amorphous InGaZnO4 (cooled at 270 K/ps), O atom (bonded to 1 In, 1 Ga and 1 Zn; 3.57 Å from the defect) at an O vacancy (charge +2; the missing O was bonded to 2 In and 1 Ga; nearest metals In at 2.6 Å, In at 2.6 Å, Zn at 2.8 Å, In at 2.9 Å and Ga at 3.1 Å) by r2SCAN meta-GGA (remark: not checked against measurements; a learned potential made the glass; without the cell's charged background, about 0.2 eV higher per unit of positive charge; with the core hole its sign may differ) → initial-state ΔBE(O 1s) vs. the O mean in the defect-free film 0.56 eV, initial-state O 1s core-level shift (CLS) from the same atom's binding energy in the pristine structure 0.32 eV